- a-SiO2 slab with 4.1 surface OH per nm², reaction O-H* + Hf(NMe2)4 → O-Hf(NMe2)3* + HNMe2 (Hf(NMe2)4 = tetrakis(dimethylamido)hafnium) at a full inhibitor layer of benzotriazole (bound by benzotriazole + OH* → C6H4N3* + H2O; 2.1 per nm²), less one molecule per cell,, supercell area of 1.45 nm²: r²SCAN+rVV10 (remark: not checked against measurements; one patch of a glass that a learned potential made; the reference layer relaxed to a lower form; the slab has a lower form) ΔE‡ relative to the separated reactants -0.58 eV, ETS − EIS, with the adsorbed state as initial state (IS) 0.37 eV, energy change of reaction from isolated reactants to adsorbed products -2.37 eV, ΔE_rxn (separated reactants → separated products) -1.50 eV
- clean Ru(0001) surface, reaction Ru(tmm)(CO)3 → Ru(tmm)(CO)2* + CO* (Ru(tmm)(CO)3 = tricarbonyl(trimethylenemethane)ruthenium) at a full inhibitor layer of pyridine (bound by pyridine → pyridine*; 2.5 per nm²), less one molecule per cell,, supercell area of 1.57 nm²: r²SCAN+rVV10 (remark: not checked against measurements) ΔE‡ relative to the separated reactants -3.64 eV, ETS(inhibited) − ETS(uninhibited), each at its best site 0.30 eV, energy change of reaction from isolated reactants to adsorbed products -3.69 eV
- bare W(110), reaction MoO2Cl2 → MoO2Cl2* (between the inhibitors) at a full inhibitor layer of acetylacetone (enol) (bound by Hacac → C5H7O2* + ½ H2; 2.7 per nm²), 1.48 nm² cell: r²SCAN+rVV10 (remark: not checked against measurements; the top may be a constrained point on the way into the layer) ΔE‡ relative to the separated reactants -0.27 eV, ETS − EIS, with the adsorbed state as initial state (IS) 0.37 eV
- a-Ta2O5 slab with 4.7 surface OH per nm², reaction Ru(tmm)(CO)3 → Ru(tmm)(CO)2* + CO (Ru(tmm)(CO)3 = tricarbonyl(trimethylenemethane)ruthenium) at a full inhibitor layer of ethanol (bound by EtOH + OH* → C2H5O* + H2O; 4.7 per nm²), supercell area of 1.27 nm²: optB88-vdW//r²SCAN+rVV10 (remark: not checked against measurements; a surface atom is drawn up, over an unknown barrier; from a constrained structure, not a true saddle; one patch of a glass that a learned potential made; the slab has a lower form) ΔE‡ relative to the separated reactants 2.85 eV, ETS − EIS, with the adsorbed state as initial state (IS) 3.52 eV, ETS(inhibited) − ETS(uninhibited), each at its best site 2.31 eV
- a-Al2O3 slab with 7.2 surface OH per nm², reaction Mo(cht)(CO)3 → Mo(cht)(CO)2* + CO (Mo(cht)(CO)3 = tricarbonyl(cycloheptatriene)molybdenum) at a full inhibitor layer of ethanol (bound by EtOH + OH* → C2H5O* + H2O; 5.4 per nm²), less one molecule per cell,, supercell area of 1.11 nm²: ωB97M-V//r²SCAN+rVV10 (remark: not checked against measurements; from a constrained structure, not a true saddle; one patch of a glass that a learned potential made; the slab has a lower form) ΔE‡ relative to the separated reactants 1.95 eV, ETS − EIS, with the adsorbed state as initial state (IS) 2.97 eV, ETS(inhibited) − ETS(uninhibited), each at its best site 1.77 eV
- clean Cu(111) surface, reaction RuCp2 → C10H9Ru* + H* (by C-H scission; RuCp2 = bis(cyclopentadienyl)ruthenium) at a full inhibitor layer of butanethiol (bound by BuSH → C4H9S* + ½ H2; 6.1 per nm²), supercell area of 1.48 nm²: optB88-vdW//r²SCAN+rVV10 (remark: not checked against measurements; a surface atom is drawn up, over an unknown barrier; from a constrained structure, not a true saddle) ΔE‡ relative to the separated reactants 3.70 eV, ETS − EIS, with the adsorbed state as initial state (IS) 4.23 eV, ETS(inhibited) − ETS(uninhibited), each at its best site 3.30 eV
- a-HfO2 slab with 6.7 surface OH per nm², reaction Hf(NMe2)4 → HfC8H24N4(H)* (in which the surface's O-H bond parts, with what it took from the surface in brackets; Hf(NMe2)4 = tetrakis(dimethylamido)hafnium) at a full inhibitor layer of trimethoxy(phenyl)silane (bound by SiPh(OMe)3 + H* → SiC8H11O2* + CH4O; 2.5 per nm²), supercell area of 1.19 nm²: optB88-vdW//r²SCAN+rVV10 (remark: not checked against measurements; a surface atom is drawn up, over an unknown barrier; an unconfirmed saddle; one patch of a glass that a learned potential made) ΔE‡ relative to the separated reactants 0.57 eV, ETS − EIS, with the adsorbed state as initial state (IS) 1.67 eV, ETS(inhibited) − ETS(uninhibited), each at its best site 2.85 eV
- native oxide of molybdenum, modeled as amorphous MoO3 with 4.1 OH per nm², reaction Ru(EtCp)2 → C14H17Ru* + H* (by C-H scission; Ru(EtCp)2 = bis(ethylcyclopentadienyl)ruthenium), supercell area of 1.46 nm²: HSE06-D3(BJ)//r²SCAN+rVV10 (remark: r2SCAN+rVV10 missed its lab check on barriers; a lower path may exist; its electronic state is in doubt; one patch of a glass that a learned potential made) ΔE‡ relative to the separated reactants -0.01 eV
- bare Pt(111), reaction MoO2Cl2 → MoO2Cl* + Cl* at a full inhibitor layer of aniline (bound by aniline → aniline*; 1.8 per nm²), less one molecule per cell,, 1.67 nm² cell: optB88-vdW//r²SCAN+rVV10 (remark: not checked against measurements) ΔE‡ relative to the separated reactants -1.52 eV, ETS − EIS, with the adsorbed state as initial state (IS) 0.22 eV, ETS(inhibited) − ETS(uninhibited), each at its best site -0.42 eV, energy change of reaction from isolated reactants to adsorbed products -2.03 eV
- OH-containing amorphous SiO2 (OH/Si molar ratio 1/6, cell composition Si36O75H6), reaction Si-O + NH3 → Si-NH2 + H-O of one molecule with one Si-O bond, for one 1.63 Å Si–O bond chosen for its low-energy transition state, attacked Si coordinated by 4 O, leaving O by 2 Si, Si–O–Si angle 138°: r²SCAN on r²SCAN+rVV10 geometries (remark: barely checked against measurements; the glass is a bond-switching model; probably about 0.2 eV too low, to judge by coupled cluster on molecules) saddle-point energy (isolated molecule + pristine glass taken as zero) 0.45 eV, activation energy relative to the molecule's lowest-energy state next to the bond 0.78 eV
- amorphous Si3N4 with 4.3 NH2 and 4.3 NH per 100 Å² of surface, reaction Mo(CO)6 → MoC6O6(NH2)* (in which the surface's Si-N bond parts, with what it took from the surface in brackets) at a full inhibitor layer of butanoic acid (bound by nPrCOOH + NH2* → C4H7O2* + NH3; 4.3 per nm²), supercell area of 1.16 nm²: r²SCAN+rVV10 (remark: not checked against measurements; an unconfirmed saddle; its edge-sharing tetrahedra may be unusually reactive; one patch of a glass that a learned potential made; the slab has a lower form) ΔE‡ relative to the separated reactants 1.77 eV, ETS − EIS, with the adsorbed state as initial state (IS) 2.28 eV, ETS(inhibited) − ETS(uninhibited), each at its best site 0.77 eV
- monoclinic ZrO2(-111), hydroxylated (4.5 bridging OH per nm²), reaction O-[C4H12NSi]* + Zr(NMe2)4 → O-Zr(NMe2)3* + [C4H12NSi]NMe2* (Zr(NMe2)4 = tetrakis(dimethylamido)zirconium) at a full inhibitor layer of bis(dimethylamino)dimethylsilane (bound by SiMe2(NMe2)2 + H* → SiC4H12N* + C2H7N; 2.3 per nm²), supercell area of 1.33 nm²: optB88-vdW//r²SCAN+rVV10 (remark: not checked against measurements; from a constrained structure, not a true saddle; the reference layer relaxed to a lower form) ΔE‡ relative to the separated reactants 3.15 eV, ETS − EIS, with the adsorbed state as initial state (IS) 3.96 eV